compound	symmetry	system	theory	remark	result
scandium chromium sulfide (ScCrS3)	P6322	-	DFT-r2SCAN	-	G-modulus 46 GPa; E-modulus 119 GPa
tungsten selenide (WSe5)	P-1	-	r²SCAN+rVV10	-	density ρ 5.98 g cm⁻³; energy relative to competing phases 34 meV atom⁻¹; atomisation energy per atom 3.92 eV per atom
Mg2BO4H	P21	(101) facet	r²SCAN+rVV10	perhaps lowered by a distortion	surface formation energy 0.70 J m⁻²
silver mercury zinc bromide (Ag2HgZnBr4)	I-42m	-	DFT-r2SCAN	-	cell volume per atom 30.5 Å3/atom
hafnium nickel arsenide (HfNi4As4)	Pm	-	r²SCAN+rVV10	-	formation energy -0.46 eV per atom
PtAg3SbTe4	P21/c	-	r²SCAN+rVV10	-	calculated bandgap energy 0.00 eV
Sr2GeO3	Pbca	-	DFT-r2SCAN	-	cell volume per atom 17.0 Å3/atom
MgGaAlSnAs4	I-4	-	DFT-HSE06	-	calculated bandgap energy 1.36 eV
barium gold gallium selenide (BaAuGaSe3)	P4/mcc	-	DFT-r2SCAN	-	cell volume per atom 27.4 Å3/atom
yttrium copper antimonide (YCu3Sb3)	P4/nmm	-	r²SCAN+rVV10	-	cell volume per atom 20.4 Å3/atom
ScSb3Te6	P-3m1	-	r²SCAN+rVV10	-	net magnetic moment μ 0.00 μ_B/atom
strontium chromium ruthenium oxide (Sr2CrRuO6)	R-3	-	DFT-r2SCAN	-	density ρ 6.02 g cm⁻³; energy relative to competing phases -48 meV atom⁻¹; atomisation energy per atom 5.47 eV per atom